DFT results

Q³ α-cristobalite SiO2(101) surface (4.9 SiOH nm⁻²), band of the bend of CH bonded to two C and Hf (mixed with the C-C stretch of CH bonded to two C and Hf; the 3rd highest in wavenumber of 6 such; 2 modes per cell) at the reacting site after the step O-Hf(C5H5)(NMe2)2* → O-HfH(C5H5)(NMe2)* + MeN=CH2 (earlier: HfCp(NMe2)3 binds at O-H and loses NMe2 as HNMe2), simulation cell of 1.6 nm² / r2SCAN+rVV10 (remark: not checked against measurements; the product may have lower forms) / per-cell infrared absorption intensity for light polarized normal to the surface: 4.9 km/mol
Si(100)-(2×1), with one OH and one H on each dimer, and every OH on the same side of the row, band of the antisymmetric C-H stretch of CH2 bonded to C and N (the lower in wavenumber of 2 such; one mode per cell) at the reacting site after the step O-H* + Hf(NEtMe)4 → O-Hf(NEtMe)3* + HNEtMe, 1.2 nm² cell / DFT-PBEsol (remark: not checked against measurements; the product may have lower forms) / per-cell infrared absorption intensity for light polarized normal to the surface: 35 km/mol